## V4Ni3Co [P4/mmm]
r2SCAN meta-GGA results
density of states within about 0.2 eV of the Fermi level: 1.352 states/eV per atom

## ScInGaNiO6 [R3]
r2SCAN+rVV10 results
density of states within about 0.2 eV of the Fermi level: 0.440 states/eV per atom
spin polarisation near the Fermi level: 100 %
largest spin moment on one atom: 0.984 μB

## Ti4InCN2 [P-6m2]
mBEEF results
density of states within about 0.2 eV of the Fermi level: 0.435 states/eV per atom

## Y5N [R-3m]
optPBE-vdW results
density of states within about 0.2 eV of the Fermi level: 1.052 states/eV per atom

## Mg2RuPdZn [Imm2]
SOGGA11 results
density of states within about 0.2 eV of the Fermi level: 0.435 states/eV per atom

## Ti8Ni [I4/mmm], pressurized to 12 GPa
DFT (PBEsol) results
density of states within about 0.2 eV of the Fermi level: 1.512 states/eV per atom

## PtAl4Si [P4/mmm]
r2SCAN meta-GGA results
density of states within about 0.2 eV of the Fermi level: 0.240 states/eV per atom

## Zr2V2C3N [R-3m], on the lattice of Ti2V2C3N
r2SCAN+SOC results
density of states within about 0.2 eV of the Fermi level: 0.365 states/eV per atom

## Zr3AlN [Cmcm], uniaxial strain ∥ [010]: +3%
HSE06 hybrid DFT results
density of states within about 0.2 eV of the Fermi level: 0.402 states/eV per atom

## L10 AuCu
r2SCAN meta-GGA results
density of states within about 0.2 eV of the Fermi level: 0.287 states/eV per atom
mean Fermi velocity: 11.92 10⁵ m/s

## LaPdO4 [P-1]
optB88-vdW results
density of states within about 0.2 eV of the Fermi level: 0.615 states/eV per atom

## V5Al [C2/m], cell parameters taken from Cr5Al
SCAN results
density of states within about 0.2 eV of the Fermi level: 1.243 states/eV per atom

## tungsten diarsenide (WAs2) [Cmc21]
r2SCAN meta-GGA results
density of states within about 0.2 eV of the Fermi level: 0.180 states/eV per atom

## MoRu5 [Cmmm]
HSE06 hybrid DFT results
density of states within about 0.2 eV of the Fermi level: 0.818 states/eV per atom

## tantalum hemicarbide (Ta2C) [I4/mcm], cell parameters taken from Ta2B
HSE06 hybrid DFT results
density of states within about 0.2 eV of the Fermi level: 0.391 states/eV per atom

## CrCo3 [Pm-3m]
BLYP results
density of states within about 0.2 eV of the Fermi level: 1.453 states/eV per atom
mean Fermi velocity: 2.111 10⁵ m/s

## beta-dichromium nitride [P-31m], pressurized to 12 GPa
TASK results
density of states within about 0.2 eV of the Fermi level: 0.959 states/eV per atom

## CaMgCu2As2 [P-3m1]
PBEsol+D3(BJ) results
density of states within about 0.2 eV of the Fermi level: 0.076 states/eV per atom

## NiCoSi [P4/nmm]
DFT (PBEsol) results
density of states within about 0.2 eV of the Fermi level: 1.064 states/eV per atom
spin polarisation near the Fermi level: -34.95 %
largest spin moment on one atom: 0.348 μB

## Cd2Zn3Ga3 [R32], (0001)-plane biaxial strain: +2%
r2SCAN meta-GGA results
remark: doubtful
density of states within about 0.2 eV of the Fermi level: 0.332 states/eV per atom

## Co3NiCu2 [P4mm]
PBEsol+SOC results
density of states within about 0.2 eV of the Fermi level: 0.973 states/eV per atom
largest spin moment on one atom: 1.604 μB
largest orbital moment on one atom, in size: 0.079 μB

## SrMg2Ag4 [I4/mmm], uniaxial strain ∥ [110]: +1%
HSE06 hybrid DFT results
remark: doubtful
density of states within about 0.2 eV of the Fermi level: 0.218 states/eV per atom

## GdCuSi [P63/mmc], -4.5% biaxial strain in the (10-10) plane
mBEEF results
density of states within about 0.2 eV of the Fermi level: 0.306 states/eV per atom
spin polarisation near the Fermi level: 51.48 %
largest spin moment on one atom: 6.912 μB

## Si2C3 [Imma], (010)-plane biaxial strain: +1.6%
rVV10 results
remark: doubtful: the k-mesh, or the interpolation on it, may be too coarse
density of states within about 0.2 eV of the Fermi level: 0.234 states/eV per atom

## Y3C [R-3m], at 0.5 GPa
DFT (PBEsol) results
density of states within about 0.2 eV of the Fermi level: 1.055 states/eV per atom
mean Fermi velocity: 1.956 10⁵ m/s

## SnTiSSe3 [Pm]
r2SCAN+rVV10 results
density of states within about 0.2 eV of the Fermi level: 0.213 states/eV per atom

## Mg2Co2Ga3 [C2/m], (001)-plane biaxial strain: +2%
MVS results
density of states within about 0.2 eV of the Fermi level: 0.574 states/eV per atom

## SrNi2P2 [I4/mmm], (110)-plane biaxial strain: -1.2%
WC results
density of states within about 0.2 eV of the Fermi level: 0.622 states/eV per atom

## CaHgSn [P63/mmc], cell parameters taken from CaZnSn
SG4 results
density of states within about 0.2 eV of the Fermi level: 0.293 states/eV per atom

## ZrTi4Ir [C2/m], +2.25% biaxial strain in the (001) plane
BEEF-vdW results
density of states within about 0.2 eV of the Fermi level: 1.244 states/eV per atom
energy relative to the unstrained cell: 10.78 meV/atom
mean in-plane stress, positive in tension: 4.731 GPa

## gamma′-TaCo3, +0.75% shear, axes [001] and [110]
MS0 results
density of states within about 0.2 eV of the Fermi level: 0.535 states/eV per atom
mean Fermi velocity: 3.228 10⁵ m/s
energy relative to the unstrained cell: 0.406 meV/atom
shear stress: 1.505 GPa

## ThCr2Si2-type BaPd2As2, pressurized to 3 GPa
r2SCAN meta-GGA results
density of states within about 0.2 eV of the Fermi level: 0.415 states/eV per atom